Computed values

Task: estimate the r²SCAN result for ordered Sc0.25Ga0.5Al0.25N (P2/m).
Answer: theoretical minimum direct band gap 2.619 eV

Task: estimate the DD-r²SCANH result for CuPbAsO4 (P-1) (+0.75% biaxial strain in the (001) plane) (remark: doubtful: a label or description may not fit the structure that was computed).
Answer: theoretical minimum direct band gap 4.208 eV